Calculated properties

compound	method	remark	result
PdTe(101̄1) deposited on α-W(110)	r2SCAN+rVV10	-	work of separation 3.03 J/m^2; minimum interfacial distance 2.63 Å; contact potential difference -0.0510 eV
CaTiO₃(010) deposited on Bi₂GeO₅(100)	r2SCAN+rVV10	-	work of separation 1.81 J/m^2; minimum interfacial distance 1.98 Å; interfacial dipole shift -0.227 eV
Ta(100) deposited on CaO(100)	r2SCAN+rVV10	this method failed a lab check: work of separation	work of separation 2.51 J/m^2
LaCu₂(101̄0) deposited on MoO₃(100)	r2SCAN+rVV10	this method failed a lab check: work of separation	work of separation 4.09 J/m^2
Fm-3m NbN(100) on Fm-3m SrO(100)	r2SCAN+rVV10	this method failed a lab check: work of separation	work of separation 1.29 J/m^2
Im-3m Na(110) on Fm-3m Cu(110)	r2SCAN+rVV10	-	work of separation 1.51 J/m^2; minimum interfacial distance 2.76 Å; contact potential difference -1.57 eV
PbSe(110) deposited on cubic GaN(110)	r2SCAN+rVV10	-	work of separation 1.23 J/m^2; minimum interfacial distance 2.43 Å; interfacial dipole shift -0.391 eV
I4/mcm CuAl2(110) on Fm-3m Al(111)	r2SCAN+rVV10	-	work of separation 2.03 J/m^2; minimum interfacial distance 2.66 Å; contact potential difference 0.364 eV
Ge₂ON₂(100) deposited on Cu₂O(111)	r2SCAN+rVV10	-	work of separation 2.10 J/m^2; minimum interfacial distance 1.81 Å; interfacial dipole shift 3.26 eV
Li₃NbO₄(100) deposited on tetragonal ZrO₂(001)	r2SCAN+rVV10	-	work of separation 0.867 J/m^2; minimum interfacial distance 1.95 Å; interfacial dipole shift -1.34 eV
tetragonal MoO₂(100) deposited on PtIn₂(110)	r2SCAN+rVV10	-	work of separation 0.815 J/m^2; minimum interfacial distance 2.17 Å; contact potential difference 1.86 eV
Al(111) deposited on ZnCO₃(101̄4)	r2SCAN+rVV10	this method failed a lab check: work of separation	work of separation 0.395 J/m^2
CuGaS₂(103) deposited on CuInS₂(103)	r2SCAN+rVV10	-	work of separation 1.76 J/m^2; minimum interfacial distance 2.30 Å; interfacial dipole shift -0.205 eV
KAgO(110) deposited on AlInN₂(010) [wurtzite (10-10)], lattice match 2	r2SCAN+rVV10	-	work of separation 0.962 J/m^2; minimum interfacial distance 2.26 Å; interfacial dipole shift -3.04 eV
I-42d ZnSnP2(100) on Pm-3m BaSnO3(100), fit 2	r2SCAN+rVV10	-	work of separation 0.803 J/m^2; minimum interfacial distance 1.67 Å; interfacial dipole shift 0.565 eV
I4/m Ti4O5(101) on Ia-3 Mg3P2(110)	r2SCAN+rVV10	this method failed a lab check: work of separation	work of separation 2.12 J/m^2
monoclinic MoO₂(101̄) deposited on AlSb(110)	r2SCAN+rVV10	this method failed a lab check: work of separation	work of separation 1.27 J/m^2
Ni₃P(110) deposited on Zn₂V₂O₇(110), lattice match 2	r2SCAN+rVV10	this method failed a lab check: work of separation	work of separation 0.925 J/m^2
I4/mmm Ca4Sb2O(001) on F-43m AlAs(110)	r2SCAN+rVV10	-	work of separation 0.445 J/m^2; minimum interfacial distance 2.84 Å; interfacial dipole shift -0.835 eV
VRh₃(110) deposited on YPtSb(110)	r2SCAN+rVV10	this method failed a lab check: work of separation	work of separation 3.15 J/m^2
Pt(100) deposited on NdS₂(010), lattice match 3	r2SCAN+rVV10	this method failed a lab check: work of separation	work of separation 2.13 J/m^2
I4/mmm Ba2PbO4(110) on P42/mnm TiO2(110)	r2SCAN+rVV10	-	work of separation 1.52 J/m^2; minimum interfacial distance 1.80 Å; interfacial dipole shift -1.29 eV
Pmmn RuB2(100) on Fm-3m PtSn2(111)	r2SCAN+rVV10	-	work of separation 1.95 J/m^2; minimum interfacial distance 2.39 Å; contact potential difference 0.884 eV
hexagonal La(0001) deposited on V(111)	r2SCAN+rVV10	-	work of separation 3.06 J/m^2; minimum interfacial distance 2.60 Å; contact potential difference -0.503 eV
Im-3m Li(110) on Fm-3m Rh(111), fit 4	r2SCAN+rVV10	-	work of separation 2.71 J/m^2; minimum interfacial distance 2.46 Å; contact potential difference -1.91 eV
InTaO₄(111̄) deposited on BiCuS₂(001)	r2SCAN+rVV10	-	work of separation 0.740 J/m^2; minimum interfacial distance 2.01 Å; interfacial dipole shift 0.0854 eV
I41/amd ZrSiO4(110) on P42/mnm FeGa3(101)	r2SCAN+rVV10	-	work of separation 1.09 J/m^2; minimum interfacial distance 1.92 Å; interfacial dipole shift 0.490 eV
Ti(0001)/BaF₂(111)	r2SCAN+rVV10	this method failed a lab check: a work of adhesion's change between two substrates	work of separation 0.970 J/m^2; work of adhesion (limited to the metal's work of cohesion) 0.968 J/m^2; wetting angle 127 °
Ni(001)/Zr-terminated SrZrO₃(101)	r2SCAN+rVV10	this method failed a lab check: a work of adhesion's change between two substrates	work of separation 1.64 J/m^2; work of adhesion (limited to the metal's work of cohesion) 1.64 J/m^2; wetting angle 116 °
Mg(0001) deposited on TaB₂(101̄1)	r2SCAN+rVV10	-	work of separation 1.92 J/m^2; minimum interfacial distance 2.31 Å; contact potential difference -0.588 eV
CdAs₂(100) deposited on AlAs(111)A	r2SCAN+rVV10	-	work of separation 0.894 J/m^2; minimum interfacial distance 2.42 Å; interfacial dipole shift -0.865 eV
SrRuO₃(101) deposited on HoRh(100)	r2SCAN+rVV10	-	work of separation 4.98 J/m^2; minimum interfacial distance 2.18 Å; contact potential difference 0.993 eV